First-principles data

CsHgBr2Cl [P4/mmm] was studied in r²SCAN, where its volume per atom equals 33.5 Å3/atom. The (10-11) surface of Th2Zn17-type Sm2Fe15Al2 [R-3m] was studied in r²SCAN, where its fluorine adsorption energy calculated with the r²SCAN functional equals -2.21 eV. A (100) slab of strontium gallium arsenide (Sr₃Ga₂As₄) [C2/c] was studied in r²SCAN, where its E_surf equals 0.60 J m⁻². Rb₁₆Li₈GaAl₇H₄₈ [C2/m] was studied in r2SCANh, where its computed band gap in the presence of spin-orbit coupling equals 3.39 eV, its ρ equals 2.48 g/cm3 and its signed distance to the hull of all other phases (positive above) equals 7 meV atom⁻¹. Within r²SCAN, Ca3Y2Si3O12 [Pnma] is found to have a formation energy from the elements of -3.45 eV/atom. vanadium chromium aluminum carbide (VCrAlC) [P3̄m1] was studied in r²SCAN, where its ρ equals 5.08 g/cm3, its signed distance to the hull of all other phases (positive above) equals 75 meV atom⁻¹, its cohesive energy E_c equals 5.19 eV/atom and its density of states at the Fermi level equals 0.66 per eV per atom. Within HSE06, as a correction to r2SCAN+rVV10, a (100) slab of cesium sodium vanadium oxide (Cs₂NaVO₄) [P2₁/m] is found to have an ionisation energy calculated with HSE06 of 5.60 eV and a HSE06 electron affinity of 0.02 eV. Nb₁₈Ga₁₁Bi intermetallic [C2] was studied in r²SCAN, where its volume per atom equals 17.1 Å3/atom. Within r²SCAN, a (100) slab of antiperovskite Ti₃InN is found to have an E_surf of 1.77 J m⁻². Within HSE06, as a correction to r2SCAN, a (010) slab of cesium platinum arsenide (Cs₂PtAs₂) [Cmcm] is found to have a HSE06 electron affinity of 0.59 eV and an IP (HSE06, most stable facet) of 2.15 eV. Within SCAN, mercury beryllium telluride (Hg₂BeTe₃) [Cmc2₁] is found to have a ρ of 7.43 g/cm3. Within r²SCAN, nickel silicide (Ni₄Si) [I4/m] is found to have a volume per atom of 10.4 Å3/atom. Within HSE, Pb4Bi2Se7 [C2/m] is found to have a computed bandgap of 0.52 eV. The (105) surface of Fe2Co [I4/mmm] was studied in r²SCAN, where its E_surf equals 2.79 J m⁻². Mg3In2S6 [C2] was studied in r²SCAN, where its magnetic moment per atom equals 0.00 Bohr magnetons per atom. A (101) slab of LiBi intermetallic [P4/mmm] was studied in r²SCAN, where its E_vac − E_F equals 3.99 eV. Within r2SCAN+rVV10, scandium sulfide (Sc₂S) [R3̄m] is found to have a ρ of 3.31 g/cm3, a signed distance to the hull of all other phases (positive above) of 49 meV atom⁻¹, a cohesive energy E_c of 5.23 eV/atom and a density of states at the Fermi level of 0.70 per eV per atom. Within HSE, ZrTiInN [P63mc] is found to have a volume per atom of 15.7 Å3/atom. Ba2Bi2O5 [P21/c] was studied in HSE06 with spin-orbit coupling, where its ΔE_g (smallest vertical gap minus band gap, HSE06 with SOC) equals 0.13 eV and its SOC-induced band gap narrowing (HSE06) equals 0.11 eV. Within HSE, Sm2OS2 [P21/c] (remark: 4f levels left out) is found to have a computed smallest direct band-gap energy E_g,dir of 3.50 eV and a computed band gap in the presence of spin-orbit coupling of 3.34 eV. Within r2SCAN+U, magnesium vanadium oxide (Mg₄V₂O₉) [P3̄c1] is found to have a formation energy from the elements of -2.74 eV/atom. Within r2SCAN+rVV10, Ag₁₆Sn₇OsSe₁₆S₈ [Pm] is found to have a shear modulus of 11 GPa and a Young's modulus E of 30 GPa. Within r²SCAN, tantalum niobium oxide (TaNb₂O₆) [P4₂/mnm] is found to have a shear modulus of 106 GPa and a Young's modulus E of 277 GPa. Ag16Al7SbB8O32 [I-4] was studied in HSE, where its computed bandgap equals 1.18 eV. Interstitial selenium in calcium copper phosphide (CaCu₄P₂) [P4₂/mnm] was studied in r²SCAN, where its relaxation volume of one Se interstitial equals 40.7 Å3 and its change in total magnetic moment of the cell on adding one Se atom equals 0.00 μB. CdS₂O₆F₂ [P3̄] was studied in r2SCAN+rVV10, where its magnetic moment per atom equals 0.00 Bohr magnetons per atom. Within r2SCANh, barium niobium oxide (BaNb₂O₆) [Pmc2₁] is found to have a formation energy from the elements of -3.11 eV/atom. Within r²SCAN, lithium uranium oxide (Li₃UO₄) [I4/mmm] is found to have a volume per atom of 10.4 Å3/atom. Au₂GaBO₄ [I4̄] was studied in HSE, where its computed bandgap equals 0.42 eV. Within HSE, wurtzite-kesterite Cu₂ZnSiS₄ is found to have a HSE06 hole complexity factor of 1.3, a smallest principal hole effective mass (HSE06) of 1.28 m_0, a maximum effective mass of holes over all directions with the HSE06 hybrid functional of 2.13 m_0, a minimum vertical separation between the two highest valence bands near the VBM (HSE06) of 0.03 eV, an assured N_v*K* for holes (HSE06) of 1.0 and an assured hole density-of-states effective mass (HSE06) of 1.22 m_0. technetium silicide (Tc₂Si) [I4/mmm] was studied in r²SCAN, where its bulk modulus K equals 297 GPa. Within r²SCAN, Pa2SnSb3 [P-4m2] is found to have an elongation of the equilibrium crystal habit of 1, a degree of flatness of the equilibrium particle shape of 1.406, a fractional area of the dominant set of symmetry-equivalent faces on the Wulff polyhedron of 49 %, an area-weighted mean surface energy from the Wulff construction of 0.85 J m⁻², an E_form (5 nm NP) of -0.398 eV/atom and a sphericity of the equilibrium crystal shape of 0.90.